First-principles data

crystal & case & method & remark & log10 of the rate constant (s⁻¹) for reaction from the adsorbed state at 100 °C & log10 of the rate constant (s⁻¹) for reaction from the adsorbed state at 200 °C & log10 of the rate constant (s⁻¹) for reaction from the adsorbed state at 300 °C & log10 of the rate constant (s⁻¹) for reaction from the adsorbed state at 400 °C \\
\hline
α-cristobalite SiO2(101) with a single-silanol density of 4.9 nm⁻² & reaction O-Si(SiCl3)Cl2* + tBuOH → O-Si(SiCl3)Cl(OtBu)* + HCl (co-reactant's ligand exchange; following O-H* + Si2Cl6 → O-Si(SiCl3)Cl2* + HCl; the grafted Si is bonded to one O of the surface; SiCl3 = trichlorosilyl), simulation cell of area 1.63 nm² & transition-state theory on HSE06-D3(BJ)//r2SCAN+rVV10 with a ωB97M-V cluster correction & r2SCAN+rVV10 missed its lab check on barriers; a higher saddle may lie on the way & 3.9 & 5.7 & 6.8 & 7.7 \\